{"compound": "HfC", "space_group": "P6_3mc, #186", "method": "LDA", "calculated band gap Eg [eV]": 0.71}
{"compound": "Mo3S4Se2", "system": "atomically thin sheet", "method": "GFN1-xTB (tight binding)", "calculated smallest direct gap [eV]": 1.387}
{"compound": "hydrophilite (CaCl2)", "method": "PBEsol", "lattice parameter along the a axis [Å]": 6.202, "lattice constant b [Å]": 6.421, "c lattice constant [Å]": 4.129, "crystallographic density Dx [g/cc]": 2.241, "⟨dNN⟩ [Å]": 2.720, "observed": "a = 6.24, c = 4.2 Å (on the paper's own axes), density = 2.15 g/cm³ (given as specific gravity)"}
{"compound": "Ba3ZrSn2O9", "space_group": "P-3m1", "method": "HSE06@PBE", "calculated smallest direct gap [eV]": 4.395}
{"compound": "A15 V3Si", "space_group": "Pm-3n", "system": "on the lattice of V3Ge", "method": "r2SCAN", "⟨dNN⟩ [Å]": 2.438, "average distance from the Si site to its 12 nearest neighbors [Å]": 2.647}
{"compound": "SrZrO2Se", "space_group": "P4/mmm", "method": "PBEsol", "crystallographic density Dx [g/cc]": 5.187, "⟨dNN⟩ [Å]": 2.372, "lattice parameter along the a axis [Å]": 4.160, "c lattice constant [Å]": 5.360, "average distance from the Sr site to its 12 nearest neighbors [Å]": 3.242}
{"compound": "ScGe2SbTe5", "space_group": "P3m1", "system": "+1.5% biaxial strain in the (0001) plane", "method": "LDA", "harmonic average of the effective mass of holes over crystal directions [m₀]": 0.138}
{"compound": "Gd2CoAl3", "space_group": "P6_3/mmc, #194", "method": "PBE+U", "magnetic moment [Bohr magnetons per atom]": 2.47}
{"compound": "Sr6V3MnO14", "space_group": "Amm2, #38", "method": "PBE+U", "magnetic moment [Bohr magnetons per atom]": 0.17}
{"compound": "In3Ga2N3As2", "space_group": "Imm2, #44", "method": "PBEsol", "DOS within ~0.2 eV of EF [states/eV per atom]": 0.127}
{"compound": "Sr2InVS6", "space_group": "Pmm2, #25", "method": "PET-OMAD-S (machine-learned potential)", "remark": "without LO-TO splitting", "highest optical phonon frequency at Γ [cm⁻¹]": 453}
{"compound": "CO2", "space_group": "P63/mmc", "method": "mBJ", "conduction-band effective mass [m₀]": 0.53}